Calculated properties

lanthanum yttrium molybdenum nitride LaYMo2N6 in Pm, uniaxial strain ∥ [001]: +2.4%; r2SCAN meta-GGA; d_max from Y to its first coordination shell: 2.446 Å; average transverse strain: -0.706 %
yttrium selenide Y2Se3 in C2/m, ε_biax = -3% in the (001) plane; HSE06 hybrid DFT; d_max from Y to its first coordination shell: 2.860 Å; strain component in the direction normal to (001): 2.182 %
YSc2InN4 in Pmmm, +1.5% biaxial strain in the (010) plane; r2SCAN meta-GGA; d_max from Y to its first coordination shell: 2.368 Å; strain component in the direction normal to (010): -1.022 %
YTeBr in Pmmn, +1% biaxial strain in the (001) plane; HSE06+D3; d_max from Y to its first coordination shell: 3.077 Å; strain component in the direction normal to (001): -0.503 %
Y2GeO5 in Cmc21; r2SCAN meta-GGA; d_max from Y to its first coordination shell: 2.470 Å
yttrium germanide YGe3 in Cmcm; DFT (PBEsol); d_max from Y to its first coordination shell: 3.214 Å
YClBr2 in C2/m, +0.75% biaxial strain in the (001) plane; HSE06+D3; d_max from Y to its first coordination shell: 2.799 Å; strain component in the direction normal to (001): -0.280 %
Sr2YAgSe4 in P2/m, at 2 GPa; r2SCAN meta-GGA; d_max from Y to its first coordination shell: 2.886 Å; volume strain εV: -3.413 %
YBS3 in C2/m, ε_biax = +0.75% in the (001) plane; HSE06 hybrid DFT; d_max from Y to its first coordination shell: 3.029 Å; strain component in the direction normal to (001): -0.727 %
CrB-type YSi in Cmcm; r2SCAN meta-GGA; d_max from Y to its first coordination shell: 3.132 Å
YPb2 intermetallic in Cmcm, ε_biax = -0.75% in the (100) plane; r2SCAN meta-GGA; d_max from Y to its first coordination shell: 3.924 Å
yttrium aluminum oxide YAlO3 in Imma, uniaxial strain ∥ [100]: -3%; r2SCAN meta-GGA; d_max from Y to its first coordination shell: 2.335 Å; average transverse strain: 0.652 %
YAgSe2 in C2/m, -0.5% biaxial strain in the (010) plane; r2SCAN meta-GGA; d_max from Y to its first coordination shell: 2.882 Å; strain component in the direction normal to (010): 0.345 %
potassium yttrium bismuth sulfide K2YBiS4 in P2/m, uniaxial strain ∥ [100]: +1.5%; HSE06 hybrid DFT; d_max from Y to its first coordination shell: 2.781 Å; average transverse strain: -0.376 %
yttrium scandium indium nitride YScInN3 in Imm2, ε_biax = -1% in the (001) plane; r2SCAN meta-GGA; d_max from Y to its first coordination shell: 2.389 Å; strain component in the direction normal to (001): 0.591 %
yttrium silver tin sulfide YAgSn2S4 in P2/m, uniaxial strain ∥ [001]: +1%; r2SCAN meta-GGA; d_max from Y to its first coordination shell: 2.773 Å; average transverse strain: -0.347 %